Simulation summary

tetragonal LaNiPtSn₂ (P4/nmm, no. 129) | DFT (r2SCAN) | calculated E_gap 0.00 eV
RhGeSb (P21/c), 121Sb Mössbauer spectrum | DFT (r2SCAN) | Sb Mössbauer shift δ (w.r.t. InSb) -0.74 mm/s | Sb quadrupole coupling constant 4.75 mm/s | EFG V_zz (Sb) -10.8 ×10²¹ V/m² | quadrupole asymmetry parameter for antimony 0.62